Task: estimate the PET-OMAD-S (machine-learned potential) result for Pb1 S1 Se1 Sn1 (space group No. 160).
Answer: shear modulus (Hill average) 24.40 GPa, Young's modulus (Hill average) 63.31 GPa, highest zone-centre vibration of the computed cell 182.0 cm⁻¹ and energy relative to the P2/m order -9.397 meV/atom

Q: What does PBE+U give for Co2AlF9 (space group C2)?
A: The largest spin moment on one atom is 3.250 μB.

Q: What does MACE-MPA-0 (machine-learned potential) give for C2 Fe1 Ni1 O6 (space group No. 148) (remark: not the ground state)?
A: The elastic constant C44 is 34.72 GPa.

Task: estimate the PBE result for Ga1 In1 S3 (space group No. 161).
Answer: formation energy -0.5 eV per atom

Q: What does PET-OMat-S+D3(BJ) (machine-learned potential) give for ordered Mg0.5Cd0.5SnAs2 (space group No. 82)?
A: The volume is 28 Å³ per atom.

Task: estimate the PBE result for ordered Sn0.25Ge0.25Si0.5O2 (space group No. 6) (+1% biaxial strain parallel to (010)).
Answer: lattice constant a 4.460 Å, lattice constant b 2.876 Å, lattice constant c 9.075 Å, density 5.357 g/cm³, mean distance to the nearest neighbour 1.868 Å and shortest distance from O to its first shell of neighbours 1.827 Å

Task: estimate the LDA result for Ge3 Si2 Sn1 (space group No. 44) (-1% strain applied along the [010] axis).
Answer: lowest optical phonon at the zone centre (negative if imaginary) 61.78 cm⁻¹

Q: What does GFN1-xTB (tight binding) give for ordered AgCl0.5Br0.5 (space group No. 74)?
A: The volume is 23 Å³ per atom.